DFT results

| Compound | Space group | Case | Functional | Lattice constant a [Å] | Lattice constant b [Å] | Lattice constant c [Å] | Mean distance from the doped site to its 4 nearest neighbours [Å] | Change in volume per atom [%] |
|---|---|---|---|---|---|---|---|---|
| ScAgV2O7 | C2 | W substituting for V, 1 in 6 | hybrid DFT (HSE06) | 7.393 | 8.490 | 5.005 | 1.788 | 0.749 |